Simulation summary

Q: What does HSE06 hybrid DFT give for the point defect Al_Co in CoAuSn₆ (R3̄) (1 in every 4 substituted) (remark: doubtful)?
A: The substitution energy is 0.17 eV.

Q: What does OFR2 give for the point defect Sc_Zr in Zr₂Sn₂PtS₁₀ (P3̄m1) (1 in every 6 substituted) (remark: doubtful: it includes the strain energy of another functional's geometry)?
A: The substitution energy is 0.51 eV.

Task: estimate the MACE-MPA-0 (machine-learned potential) result for the point defect Li_Ag (site 1 of 2) in Ag₂GaSnSe₄ (I4̄) (1 in every 10 substituted).
Answer: substitution energy -1.77 eV

Q: What does r²SCAN+SOC give for Pb substituting for Ca in SrCaInN (Cmcm) (1 in 8) (remark: doubtful: it includes the strain energy of another functional's geometry)?
A: The substitution energy is 1.81 eV.